First-principles data

When the (100) surface of LaNb2Al4 (I4/mmm) (14.0 Å film) is calculated with PET-MAD-S 1.6 (machine-learned potential), the surface energy is 1.70 J/m².
We ran EV93 on neutral Zr on the Te site (next to 4 Zr) in a sheet of Te3 Zr1 (32-atom simulation cell) and found that its calculated gap between filled and empty levels is 0.000 eV.
When a two-dimensional (2D) nanosheet of monoclinic Rh1 S3 Sb1 (No. 11) (2-layer) is calculated with HISS, the ionization potential is 5.72 eV.
When the neutral Si vacancy (site 2 of 7) in monoclinic C2 Si7 Sn1 (No. 8) (30-atom cell, μi = μi(pure element)) is calculated with DFT-r2SCAN, the formation energy is 2.42 eV.
We ran DFT-r2SCAN on monoclinic C4 Ga3 O4 Sc1 Y4 (No. 6) and found that its formation energy is -1.69 eV per atom.
When a monoclinic O4 Sc1 Y1(010) slab (No. 8) (7.1 Å thin film) is calculated with DFT-HSE06, the surface energy is 1.26 J/m².
Experimentally, the (111) surface of Ni (Fm-3m) has a work function of 5.2 eV ((111) face). We ran DFT-r2SCAN on a Ni(111) slab (18.0 Å thin film) and found that its work function is 4.89 eV.
When Zr on the Nb site in hexagonal Li1 Nb1 Te2 (No. 194) (site fraction 1/8) is calculated with DFT-HSE06 (remark: doubtful: it includes the strain energy of another functional's geometry), the substitution energy is -1.03 eV.